Simulation summary

| Formula | Space group | System | Functional | Remark | Result |
|---|---|---|---|---|---|
| an SnS-type monolayer of SnSiTe2 (Si and Te above, Sn and Te below) | - | in a form with no polar shift, on the polar form's lattice | GGA-PBEsol | not checked against measurements | energy relative to the polar phase 74.58 meV per 4-atom cell |
| HfO2 in the tetragonal P42/nmc phase with 3.12% lanthanum and 3.12% vanadium substitution on the cation sublattice | - | relaxed lattice parameters and positions (zero stress), one Hf30LaVO64 SQS, no configurational averaging | HSE06 hybrid DFT | not checked against measurements; the tetragonal cell is distorted, and is tetragonal only on average | mean optical dielectric constant 4.44 |
| O vacancy near the interface of amorphous Al2O3 on cubic bixbyite In2O3(001) | - | 0.1 Å into the bixbyite In2O3 from interface 2, at a site bonded to 1 Al + 2 In | TASK | one site in one model; the same calculation in HSE06 missed its lab check | +2/0 thermodynamic transition level with respect to the VBM of bixbyite In2O3 2.33 eV |
| WOCl4 on the Si-terminated tetragonal WSi2(112) surface at an initial I coverage of 5.6 atoms/nm² | - | supercell area of 1.24 nm² | r2SCAN+rVV10//rev-vdW-DF2 | the same calculation in rev-vdW-DF2 missed its lab check on clean surfaces; the surface itself rearranges; the layer rearranges into a higher form than its reference, and a lower one may exist; the layer has a lower arrangement that the search missed; may include a further rebuilding of the surface | adsorption energy E_ads (negative = bound) -1.01 eV |
| amorphous In-Ga-Zn oxide (In:Ga:Zn = 1:2:1) | - | Ga atom (neighbours O at 1.83, 1.90 and 1.93 Å; H at 1.54 Å; nearest metal Zn at 2.82 Å; 1.54 Å from the defect) at an O vacancy holding one H (charge +1; as H on metal; the missing O was bonded to 1 In and 2 Ga; nearest metals Ga at 1.7 Å, In at 2.7 Å, Ga at 2.9 Å, Ga at 3.0 Å and Zn at 3.1 Å) | r2SCAN meta-GGA | such values missed their lab check; a learned potential made the glass | C_Q(⁷¹Ga) -32.7 MHz; asymmetry parameter of the nuclear quadrupole interaction 0.60 |
| Sn on Ta's site in amorphous Ni50Ta50 | - | mean over sites | RPBE on r2SCAN geometries | not checked against measurements; a learned potential made the glass; only 2 sites gave a value | E_sub with μ_Sn and μ_Ta set to the bulk elements 0.18 eV |
| In-Ga-O in the amorphous phase (In:Ga at. ratio 3:1) | - | In atom (bonded to 6 O; to 5 O without the defect; 3.70 Å from the defect) at an O vacancy (charge +2; the missing O was bonded to 4 In; nearest metals In at 2.2 Å, In at 2.4 Å, In at 2.7 Å, In at 2.7 Å and In at 3.3 Å) | r2SCAN meta-GGA | such values missed their lab check, which had only other elements; a learned potential made the glass; includes a lasting rearrangement of the glass | nuclear quadrupole interaction constant C_Q(¹¹⁵In) 182 MHz; asymmetry parameter of the nuclear quadrupole interaction 0.70 |
| outward diffusion of S at the N-terminated ε-TaN(10-11) surface | - | 1.2 S atoms/nm², from its most stable site 2.15 to 4.3 Å deep to that on the surface | rev-vdW-DF2 | not checked against measurements; the saddle leads to a state with a displaced host atom; not the effective barrier, as the route passes a lower minimum that would trap the atom | transition-state energy relative to the initial state, excluding zero-point energy 0.91 eV |
| the reactant complex of the gas-phase ligand exchange Sc(CH3)Br2 + Al(CH3)3 → Sc(CH3)2Br + Al(CH3)2Br | - | singlet | ωB97X-D3(BJ) | - | d(Sc–Br) for the bond broken by the reaction 2.44 angstrom; Mayer bond order of the reaction's scissile Sc–Br bond 1.09; d(Al–C) for the bond broken by the reaction 2.12 angstrom; Mayer bond order of the reaction's scissile Al–C bond 0.55; Sc–C separation for the bond created by the reaction 2.22 angstrom; Mayer bond order for the scandium–carbon bond established in the course of the reaction 0.68 |
| osmium monosilicide (OsSi) | Pm-3m | freestanding [111]-oriented nanowire, 0.87 nm in diameter,, 24-atom Os12Si12 repeat unit | r2SCAN meta-GGA | this method missed its lab check on elements' work functions | work function Φ 4.94 eV |
| bare Rh(111) | - | C atom (in C2H5; bonded to 3 H and C; one of 2 alike) of the adsorbed product of the step ZnEt* → Zn* + Et* (earlier: ZnEt2 dissociates at its bond to Et), coverage 1.01 per nm² | PBEsol ΔSCF on r2SCAN+rVV10 geometries | not checked against measurements; the product may have lower forms | C 1s CLS (reference: C bonded to 3 H and C in gas-phase Et2Zn, work function φ of the adsorbate-free surface added) -1.31 eV |
| monoclinic zirconium(IV) oxide | - | (V_O–Si_Zr) defect complex, charge +1, spin 1/2, on the O site with 3 Zr at a mean 2.09 Å, about C1 symmetry, nucleus: O with 4 Zr at 2.12 to 2.34 Å, 2.12 Å from the atom with the most spin | r2SCAN on HSE06 geometries | this charge is never the stable one; in a test radical the isotropic part was over 25% off the all-electron value | isotropic ¹⁷O hyperfine constant A_iso -9.75 MHz; anisotropic ¹⁷O hyperfine coupling constant b (A∥ = a + 2b) -1.79 MHz |
| freestanding (0001)-oriented film of wurtzite ZnO (P63mc, 6 cation layers thick) | - | 2×2 in-plane supercell, A = 36 Å², 3 NH2⁻ added to the positive termination and an equal number of H⁺ to the negative one | r2SCAN+rVV10 | not checked against measurements; the relaxation didn't fully converge; unsure, as the film's gap is nearly or fully closed in r2SCAN+rVV10; includes the effect of the field from its faces' net charge; the bare film is only metastable | ΔE per surface charge pair added by NH3 uptake, vs. the bare slab (negative if favorable) -1.278 eV |
| surface reaction of adsorbed Zr(CH3)2 with adsorbed H, giving adsorbed Zr(CH3) and CH4, on the Al-terminated (110) face of D0₂₃-type ZrAl3 | - | - | RPBE//rev-vdW-DF2 | this method puts whole depositions too far uphill | reaction energy E_rxn, non-interacting separate adsorbates -0.10 eV |
| amorphous In-Ga-Zn oxide (In:Ga:Zn = 2:3:1) | - | O atom (bonded to 1 In and 2 Ga at 1.84 to 2.23 Å), defect-free, quenched sample 6 | r2SCAN meta-GGA | such values missed their lab check; a learned potential made the glass | ¹⁷O quadrupolar coupling constant C_Q 5.47 MHz; asymmetry parameter of the nuclear quadrupole interaction 0.65 |
| adsorbate-free Si(100)-p(2×2), buckled dimers | - | etch step COF2(g) → COF (on 2 Si) + F (on 1 Si) (COF2 breaking its C-F bond), 1.18 nm² supercell | HSE06-D3(BJ)//r2SCAN+rVV10 | not checked against measurements; the path starts from an adduct; the saddle covers only a later part of the step | forward activation barrier starting from the adsorbed reactant 0.54 eV; TS energy relative to separated reactants -0.84 eV |